DFT results

We ran DFT-HSE06 on Mg on As's site in monoclinic As2Se3 (space group P21/c) (on the 4e site with 3 Se neighbours at a mean 2.42 Å) and found that its Mg–Se nearest-neighbour bond length for charge +3 is 2.60 Å, its Δr(Mg) from the lattice site, q = +3 is 2.32 Å, its Mg–Se nearest-neighbour bond length for charge +1 is 2.56 Å, its Δr(Mg) from the lattice site, q = +1 is 1.43 Å, its Mg–Se nearest-neighbour bond length for charge -1 is 2.54 Å and its Δr(Mg) from the lattice site, q = -1 is 0.31 Å.